{"compound": "surface step CH3CH* + O* → CH2CH* + OH* on the (100) face of rhodium", "method": "optB88-vdW//rev-vdW-DF2", "remark": "the same calculation in rev-vdW-DF2 missed its lab check; a lower path, on which other bonds change too, may exist", "activation energy Ea (reference: reactants adsorbed separately) [eV]": 1.09}
{"compound": "the reaction Si3H8* + Br* → SiH3SiH2SiH2* + HBr* on Mo/Si-terminated tetragonal MoSi2(110)", "method": "optB88-vdW//rev-vdW-DF2", "remark": "the same calculation in rev-vdW-DF2 missed its lab check; an adsorbate has partly split; the top lies below the separated reactants or products", "activation energy Ea (reference: reactants adsorbed separately) [eV]": 1.18}
{"compound": "surface step CHC(O)O* + O* → CC(O)O* + OH* on the (100) face of iridium", "method": "RPBE//rev-vdW-DF2", "activation energy Ea (reference: reactants adsorbed separately) [eV]": 0.81}
{"compound": "reaction NiCl* + H* → Ni* + HCl* on Al-terminated Ni2Al3(10-11)", "method": "r²SCAN+rVV10//rev-vdW-DF2", "remark": "the same calculation in rev-vdW-DF2 missed its lab check; the path's real top is probably higher; only an estimate, as no saddle converged", "activation energy Ea (reference: reactants adsorbed separately) [eV]": 2.70}
{"compound": "oxygen-assisted abstraction (CH3)2NNH2* + O* → CH3N(CH2)NH2* + OH* on Ru(0001) precovered with 9.8 O per nm²", "system": "cell cross-section 1.02 nm^2", "method": "optB88-vdW//rev-vdW-DF2", "remark": "the same calculation in rev-vdW-DF2 missed its lab check on clean surfaces' barriers", "activation energy Ea (reference: reactants adsorbed separately) [eV]": 1.23, "ΔETS relative to the clean surface (gas-phase reference for both) [eV]": 0.46}
{"compound": "reaction ZrCp2Cl2* + AlH2* → ZrCp2Cl* + AlH2Cl* on Al-terminated D023-ZrAl3(110)", "method": "RPBE//rev-vdW-DF2", "remark": "the path may rise further; only an estimate, as no saddle converged", "activation energy Ea (reference: reactants adsorbed separately) [eV]": 0.26}
{"compound": "zinc-assisted abstraction MoOF4* + Zn* → MoOF3* + ZnF* on Mo(110) precovered with 14.3 Zn per nm²", "system": "cell cross-section 1.12 nm^2", "method": "rev-vdW-DF2", "remark": "this method missed its lab check on clean surfaces' barriers; the barrier may be too low, as DFT didn't follow the whole path; DFT didn't follow the whole path", "activation energy Ea (reference: reactants adsorbed separately) [eV]": 0.07}